Simulation summary

second transition state in the aqueous cleavage of the Si-O bond of SiF3-OZr(OH)3 (a cluster model of a silicate of Zr) by water, 3 further explicit waters, in pure water, associative path; at this point: 2 H transfers
functional: B3LYP-D4/C-PCM
d(Si–O) for the bond to the leaving group: 1.650 Å
imaginary frequency (absolute value): 310 cm⁻¹

first intermediate in the aqueous cleavage of the Si-O bond of SiF3-OAl(OH)3⁻ (a cluster model of a silicate of Al) by HF2⁻, 3 further explicit waters, etchant at 1 mol/L, associative path; at this point: adduct
functional: B3LYP-D4/C-PCM
remark: continuum solvation is poor at so high a charge
d(Si–O) for the bond to the leaving group: 1.606 Å

third intermediate (INT3) in the aqueous hydrolysis of the Si-O bond of Si(OH)F<sub>2</sub>-OSiH<sub>3</sub>, a cluster model of SiO<sub>2</sub>, 1 further explicit water, in pure water, associative path; at this point: adduct
functional: B3LYP-D4/C-PCM
d(Si–O) for the bond to the leaving group: 1.897 Å

second transition state in the aqueous cleavage of the Si-O bond of SiF3-OGa(OH)2(H2O) (a cluster model of a silicate of Ga) by HF with H3O⁺, 3 further explicit waters, etchant at 1 mol/L, its parts already together, associative path; at this point: 2 H transfers
functional: B3LYP-D4/C-PCM
d(Si–O) for the bond to the leaving group: 1.646 Å
imaginary frequency (absolute value): 497 cm⁻¹

third transition state in the aqueous cleavage of the Si-O bond of Si((CH2)3NH2)(OH)2-OSiH3 (a cluster model of a low-k film or a silane's monolayer) by acid hydrolysis with H3O⁺, 3 further explicit waters, etchant at 1 mol/L, associative path; at this point: Si-O breaks and H transfer
functional: B3LYP-D4/C-PCM
d(Si–O) for the bond to the leaving group: 1.892 Å
imaginary frequency (absolute value): 402 cm⁻¹

fourth transition state in the aqueous cleavage of the Si-O bond of Si(OH)F2-OH by water (helped by H3PO4), 3 further explicit waters, etchant at 1 mol/L, associative path; at this point: Si-O breaks
functional: B3LYP-D4/C-PCM
d(Si–O) for the bond to the leaving group: 2.785 Å
imaginary frequency (absolute value): 80 cm⁻¹

the reactant complex of the gas-phase ligand exchange Cu(acac)2 + SiCl4 → Cu(acac)Cl + SiCl3OC(CH3)(CHC(CH3)(O)), doublet; acac: acetylacetonate
functional: ωB97X-D3(BJ)
d(Si–O) for the bond formed by the reaction: 3.68 Å
Si–O Mayer BO (bond made in the reaction): 0.00

intermediate in the aqueous cleavage of the Si-O bond of Si(OH)3-OB(OH)3⁻ (a cluster model of borosilicate glass) by OH⁻ with N(CH3)4⁺, 3 further explicit waters, etchant at 1 mol/L, its parts already together, associative path; at this point: adduct
functional: B3LYP-D4/C-PCM
d(Si–O) for the bond to the leaving group: 1.642 Å

fourth intermediate in the aqueous cleavage of the Si-O bond of SiF3-OSi(OH)3 (a cluster model of SiO2) by OH⁻, 6 further explicit waters, etchant at 1 mol/L, associative path; at this point: adduct
functional: B3LYP-D4/C-PCM
d(Si–O) for the bond to the leaving group: 1.756 Å

third transition state in the aqueous cleavage of the Si-O bond of Si(OH)F2-OH by F⁻, 3 further explicit waters, etchant at 1 mol/L, associative path; at this point: Si-O breaks and H transfer
functional: B3LYP-D4/C-PCM
d(Si–O) for the bond to the leaving group: 1.977 Å
imaginary frequency (absolute value): 677 cm⁻¹

transition state in the aqueous cleavage of the Si-O bond of Si(GeH3)3-OH (a cluster model of SiGe) by H3PO4, 3 further explicit waters, etchant at 1 mol/L, direct path with no adduct; at this point: Si-O forms, Si-O breaks and H transfer
functional: B3LYP-D4/C-PCM
d(Si–O) for the bond to the leaving group: 1.829 Å
imaginary frequency (absolute value): 386 cm⁻¹
forming Si–O bond distance: 2.223 Å
angle between the incoming and leaving groups at the reaction center: 178 deg

first transition state in the aqueous cleavage of the Si-O bond of Si(OH)3-OAs(OH)2 (a cluster model of arsenic-doped oxide) by two HF, 3 further explicit waters, etchant at 1 mol/L, its parts already together, associative path; at this point: Si-F forms
functional: B3LYP-D4/C-PCM
d(Si–O) for the bond to the leaving group: 1.661 Å
imaginary frequency (absolute value): 139 cm⁻¹
forming Si–F bond distance: 2.189 Å
angle between the incoming and leaving groups at the reaction center: 178 deg

reactant complex of the gas-phase ligand exchange Al(CH3CH(CH3)O)(CH3)2 + SiCl(CH3)3 → Al(CH3)2Cl + Si(CH3)3(OCH(CH3)2), singlet
functional: ωB97X-D3(BJ)
d(Si–O) for the bond formed by the reaction: 3.55 Å
Si–O Mayer BO (bond made in the reaction): 0.00

second transition state in the aqueous cleavage of the Si-O bond of Si(CH<sub>3</sub>)(OH)<sub>2</sub>-OSiH<sub>3</sub> (a low-k organosilicate cluster model) by HF, no further explicit waters, etchant at 1 mol/L, associative path; at this point: Si-O breaks and H transfer
functional: B3LYP-D4/C-PCM
d(Si–O) for the bond to the leaving group: 2.029 Å
imaginary frequency (absolute value): 1114 cm⁻¹

third intermediate in the aqueous cleavage of the Si-O bond of Si(OH)2F-OH by water, 3 further explicit waters, in pure water, associative path; at this point: adduct
functional: B3LYP-D4/C-PCM
d(Si–O) for the bond to the leaving group: 1.867 Å

first saddle point on the aqueous acid-hydrolysis path with H<sub>3</sub>O⁺ for Si-O bond cleavage in the SiO<sub>2</sub> model cluster Si(OH)F<sub>2</sub>-OSiH<sub>3</sub>, 1 further explicit water, etchant at 1 mol/L, associative path; at this point: Si-O forms
functional: B3LYP-D4/C-PCM
d(Si–O) for the bond to the leaving group: 1.605 Å
imaginary frequency (absolute value): 141 cm⁻¹
forming Si–O bond distance: 2.250 Å
angle between the incoming and leaving groups at the reaction center: 82 deg

first transition state in the aqueous cleavage of the Si-O bond of Si(OH)F2-OH by H2F3⁻, 3 further explicit waters, etchant at 1 mol/L, associative path; at this point: Si-F forms and H transfer
functional: B3LYP-D4/C-PCM
d(Si–O) for the bond to the leaving group: 1.623 Å
imaginary frequency (absolute value): 98 cm⁻¹
forming Si–F bond distance: 2.571 Å
angle between the incoming and leaving groups at the reaction center: 71 deg

first-formed intermediate in the aqueous reaction of HF with the SiO<sub>2</sub> model cluster Si(OH)<sub>3</sub>-OSi(OH)<sub>3</sub> that cleaves the silicon–oxygen bond, 4 further explicit waters, etchant at 1 mol/L, associative path; at this point: adduct
functional: B3LYP-D4/C-PCM
d(Si–O) for the bond to the leaving group: 1.667 Å
new Si–F bond length: 1.768 Å
angle of the new bond relative to the bond to the leaving group: 90 deg

intermediate in the aqueous cleavage of the Si-O bond of Si(OH)3-OH by OH⁻ with N(CH3)4⁺, 3 further explicit waters, etchant at 1 mol/L, its parts already together, associative path; at this point: adduct
functional: B3LYP-D4/C-PCM
d(Si–O) for the bond to the leaving group: 1.773 Å

an intermediate of the gas-phase reaction Si(OCH3)3(CH2CH2CH3) + Si(OH)(OSiH3)3 → Si(OH)(OCH3)2(CH2CH2CH3) + Si(OCH3)(OSiH3)3, singlet, with both the old and the new bonds; second reactant: a molecular model of a lone silanol; surface modeled: silica
functional: ωB97X-D3(BJ)
Si-O distance (shorter bond that the reaction breaks): 1.84 Å
Si-O Mayer bond order (shorter bond that the reaction breaks): 0.80
Si-O distance (longer bond that the reaction breaks): 1.85 Å
Si-O Mayer bond order (longer bond that the reaction breaks): 0.62
Si–O bond length (shorter bond formed by the reaction): 1.77 Å
Si–O bond order (Mayer) for the shorter of the bonds formed in the reaction: 0.74

intermediate of the gas-phase ligand exchange Co(acac)2 + SiH2I2 → Co(acac)I + SiH2IOC(CH3)(CHC(CH3)(O)), quartet, with both the old and the new bonds; acac: acetylacetonate
functional: ωB97X-D3(BJ)
d(Si–O) for the bond formed by the reaction: 1.97 Å
Si–O Mayer BO (bond made in the reaction): 0.48

Si(GeH<sub>3</sub>)<sub>3</sub>-OH cluster (model for SiGe) at the second transition state of aqueous Si-O bond cleavage by acid hydrolysis with H<sub>3</sub>O⁺, 3 further explicit waters, etchant at 1 mol/L, associative path; at this point: Si-O breaks and H transfer
functional: B3LYP-D4/C-PCM
d(Si–O) for the bond to the leaving group: 2.468 Å
imaginary frequency (absolute value): 54 cm⁻¹

the intermediate in the aqueous cleavage of the Si-O bond of Si(NH2)(OH)2-OSiH3 (a cluster model of silicon oxynitride) by water (helped by NH3), 3 further explicit waters, etchant at 1 mol/L, associative path; at this point: adduct
functional: B3LYP-D4/C-PCM
d(Si–O) for the bond to the leaving group: 1.761 Å

INT2 for Si–O cleavage by HF in the SiO<sub>2</sub> cluster model SiF<sub>3</sub>-OSi(OH)<sub>3</sub> in aqueous solution, 4 further explicit waters, etchant at 1 mol/L, associative path; at this point: adduct
functional: B3LYP-D4/C-PCM
d(Si–O) for the bond to the leaving group: 1.714 Å

TS1 for Si–O bond cleavage in Si(OH)<sub>3</sub>-OSi(OSiH<sub>3</sub>)<sub>3</sub> (SiO<sub>2</sub> cluster model) by aqueous OH⁻, 3 further explicit waters, etchant at 1 mol/L, associative path; at this point: Si-O forms and H transfer
functional: B3LYP-D4/C-PCM
d(Si–O) for the bond to the leaving group: 1.710 Å
imaginary frequency (absolute value): 343 cm⁻¹
forming Si–O bond distance: 2.133 Å
angle between the incoming and leaving groups at the reaction center: 177 deg

the second intermediate in the aqueous cleavage of the Si-O bond of Si(OH)2F-OSi(OH)3 (a cluster model of SiO2) by acid hydrolysis with H3O⁺, 1 further explicit water, etchant at 1 mol/L, associative path; at this point: adduct
functional: B3LYP-D4/C-PCM
d(Si–O) for the bond to the leaving group: 1.922 Å

the first transition state in the aqueous cleavage of the Si-O bond of Si(OH)2F-OSi(OH)3 (a cluster model of SiO2) by acid hydrolysis with H3O⁺, no further explicit waters, etchant at 1 mol/L, associative path; at this point: Si-O forms and H transfer
functional: B3LYP-D4/C-PCM
d(Si–O) for the bond to the leaving group: 1.750 Å
imaginary frequency (absolute value): 149 cm⁻¹
forming Si–O bond distance: 2.249 Å
angle between the incoming and leaving groups at the reaction center: 75 deg

TS1 structure for attack of HF on Si(OH)<sub>2</sub>F-OSi(OH)<sub>3</sub> (a molecular model of SiO<sub>2</sub>) leading to Si–O cleavage in water, 6 further explicit waters, etchant at 1 mol/L, associative path; at this point: Si-F forms
functional: B3LYP-D4/C-PCM
d(Si–O) for the bond to the leaving group: 1.620 Å
imaginary frequency (absolute value): 180 cm⁻¹
forming Si–F bond distance: 2.211 Å
angle between the incoming and leaving groups at the reaction center: 84 deg

the second transition state in the aqueous cleavage of the Si-O bond of Si(OH)3-OH by F⁻, 4 further explicit waters, etchant at 1 mol/L, associative path; at this point: Si-O breaks and H transfer
functional: B3LYP-D4/C-PCM
d(Si–O) for the bond to the leaving group: 2.534 Å
imaginary frequency (absolute value): 150 cm⁻¹

TS1 for Si-O bond breaking between SiF<sub>3</sub> and OSiH<sub>3</sub> in a SiO<sub>2</sub> cluster model, by aqueous H<sub>2</sub>O<sub>2</sub> with its O-O bond kept, 3 further explicit waters, etchant at 1 mol/L, associative path; at this point: Si-O forms
functional: B3LYP-D4/C-PCM
d(Si–O) for the bond to the leaving group: 1.597 Å
imaginary frequency (absolute value): 140 cm⁻¹
forming Si–O bond distance: 2.256 Å
angle between the incoming and leaving groups at the reaction center: 84 deg